DFT results

diamond cubic silicon (space group Fd-3m), Al at a substitutional site adjacent to O in an interstitial position, charge 0, spin 1/2, about Cs symmetry, nucleus: Si with 3 Si at 2.32 to 2.35 Å and 1 Al at 2.39 Å, 4.17 Å from the atom with the most spin, mean of 2 alike; HSE06 (remark: this charge is never the stable one; probably depends on the cell's size; sensitive to the k-mesh; the isotropic part lacks core polarization); ²⁹Si HFC Axx (principal value of smallest magnitude) -2.28 MHz; ²⁹Si principal hyperfine coupling constant (intermediate in magnitude) -2.90 MHz; ²⁹Si A-tensor eigenvalue of greatest magnitude -16.6 MHz
reaction [Ga(OH)3–OSi(OH)3]⁻(aq) + HCl(aq) (Ga–O cleavage, Ga silicate cluster model), 3 extra explicit H2O, [preassociated etchant] = 1 M, via initial coordination of the entering group to the metal; ωB97M-V/C-PCM//B3LYP-D4 (remark: this method missed its lab check; the vibrations don't confirm a saddle; includes the metal's uptake of water; the metal may hold too few waters; forms with a further bridge, which can be much lower, were left out); Gibbs free energy of the first transition state (Ga-Cl bond formation) relative to the separated reactants at 25 °C -33.6 kJ mol⁻¹
the reaction MoO2(NH)Br2* + H* → MoO2(NH)Br* + HBr* on Mo/N-terminated β-Mo2N(001); RPBE//rev-vdW-DF2 (remark: this method puts whole depositions too far uphill; the program warned about an electronic state); reaction energy for separately adsorbed reactants and products 0.91 eV
O vacancy in the vicinity of the a-InGa3Zn2O8/a-HfO2 interface, 2.0 Å from interface 2 in a-HfO2, coordinated by 3 Hf, EF at the a-InGa3Zn2O8 VBM, chemical potential referenced to O2 molecules; HSE06 (remark: one site in one model; a charge may be bound only by the small cell; not checked against measurements); defect formation energy E_f for q = 0 6.25 eV
brookite TiO2:Al (2 Al_Ti + 1 V_O per 8 f.u.), stress-free P1 structure, one SQS configuration; r2SCAN+rVV10 (remark: not checked against measurements; the brookite cell's phonons weren't tested); smallest of the lattice parameters a, b and c 5.096 Å; second-largest lattice parameter 5.410 Å; maximum lattice parameter 9.106 Å; V per formula unit 31.37 Å3; maximum deviation of the atoms from their ideal crystallographic positions 0.35 Å
As2BaPt (space group Cmcm), r2SCAN-relaxed structure, c < a < b; r2SCAN; ρ₀λ product along a (constant mean free path approximation) 18.7 ×10⁻¹⁶ Ω m²; ρ₀λ product along b (constant mean free path approximation) 53.1 ×10⁻¹⁶ Ω m²; (ρ₀λ)_c, constant mean free path 16.1 ×10⁻¹⁶ Ω m²; resistivity-mean free path product ρλ in the constant-λ approximation (from the orientationally averaged conductivity) 22.3 ×10⁻¹⁶ Ω m²
dissociative ionization of gaseous ZnFCl into ZnF + Cl⁺ + 2 e⁻ by electron impact; CCSD(T)//ωB97X-D3(BJ) (remark: not checked against measurements); thermodynamic energy threshold E_thr at 0 K 17.35 eV
aqueous cleavage of the Si-Si bond of SiF-Si across the dimer of a nine-atom cage cut from Si(100) and capped with H (a cluster model of silicon) by HF, microsolvated by 3 extra waters, 1 mol/L etchant, associative route; PBE0-D3(BJ)/SMD//B3LYP-D4 (remark: this method missed its lab check; in ωB97M-V/SMD it lies below a neighboring minimum, so is no barrier from that side); ΔG‡ for H transfer via TS3 measured from the separated reactants at 25 °C 58.9 kJ mol⁻¹
zinc-blende GeSi, H in an interstitial position, an ordered alloy, charge 0, spin 1/2, about C3v symmetry, nucleus: Ge with 4 Si at 2.38 to 2.41 Å and 1 H at 2.69 Å, 3.86 Å from the atom with the most spin, mean of 3 alike; r2SCAN on HSE06 geometries (remark: this charge is never the stable one; probably depends on the cell's size; sensitive to the k-mesh); Voronoi spin population of the atom 0.018 electrons
a Si dangling bond (backed by three O) near the interface of SiO2 on Si(001) (model 2), 2.6 Å into the amorphous SiO2 from interface 1; HISS (remark: one site in one model; its depth differs with its charge; the same calculation in HSE06 missed its lab check); ε(+1/0) − E_VBM, Si 0.06 eV
CuAu-ordered AlAs2Ga, Sb substituting for Al, alloy with an ordered atomic arrangement; r2SCAN with HSE06 band edges; 0–0 transition energy for electron capture starting from charge state +2 1.02 eV; Franck–Condon shift for electron capture at charge +2 0.20 eV; ⟨ħω⟩ (e⁻ capture, initial q = +2) 27 meV; lower-bound Huang-Rhys factor for capture of an electron by the defect with charge +2 7.2; classical ΔEb for nonradiative electron capture at charge +2 0.84 eV; photoluminescence linewidth at room temperature for recombination of a conduction-band electron with the defect in charge state +2 0.25 eV
nickel monoaluminide (space group Pm-3m), free-standing [110] NW (diameter 0.86 nm), 20 atoms per unit cell, composition Al10Ni10, T = 300 K, transport along the wire axis; RPBE on rescaled r2SCAN geometries (remark: not checked against measurements); ballistic quantum conductance at ΔEF = -0.2 eV 3.53 G₀; ballistic quantum conductance at ΔEF = -0.1 eV 5.16 G₀; ballistic quantum conductance at ΔEF = +0.1 eV 6.11 G₀; ballistic quantum conductance at ΔEF = +0.2 eV 7.65 G₀
wurtzite aluminum nitride, Ge substituting for N, charge +2, spin 3/2, about C3v symmetry, nucleus: N with 4 Al at 1.84 to 1.90 Å, 3.37 Å from the atom with the most spin, mean of 3 alike; HSE06; p-projected spin magnetization within the atom's PAW sphere 0.032 electrons
clean W(110), reaction [C4H7O]* + Mo(NtBu)2(NMe2)2 → NMe2* + [C4H7O]Mo(NtBu)2(NMe2)* (Mo(NtBu)2(NMe2)2 = bis(tert-butylimido)bis(dimethylamido)molybdenum) at a full inhibitor layer of butanal (bound by butanal → C4H7O* + ½ H2; 4.0 per nm²), less one molecule per cell,, 1.48 nm² of surface per supercell; optB88-vdW//r2SCAN+rVV10 (remark: not checked against measurements; an unconfirmed saddle; its electronic state is in doubt); ΔE‡ relative to the separated reactants 0.95 eV; ΔE‡ (from the adsorbed state) 2.22 eV
the reaction MoCl5* → MoCl4* + Cl* on Mo(110) precovered with 10.7 NH per nm², 1.12 nm² cell; rev-vdW-DF2 (remark: the barrier may be too high, as the path starts above the reactants' lowest state; the layer rearranges into a higher form than its reference, and a lower one may exist); r(Mo···Cl) of the scissile bond in the transition structure 2.69 Å; absolute value of the transition-state imaginary frequency, frozen slab 52 1/cm; net Bader charge on the adsorbate in the activated complex -1.51 e; ΔZPE‡ (forward) -0.01 eV
reaction MoClBr4(g) + e⁻ → MoBr4(g) + Cl⁻(g); CCSD(T)//ωB97X-D3(BJ) (remark: not checked against measurements; some of this molecule's thresholds have a large triples correction); thermodynamic energy threshold E_thr at 0 K -1.68 eV